[DFT-PBE] LaPd2Pt3 (Cmmm) (remark: doubtful: it includes the strain energy of another functional's geometry): excess enthalpy over a mechanical mixture of P6/mmm LaPd5 and P6/mmm LaPt5 = 8.648 meV/atom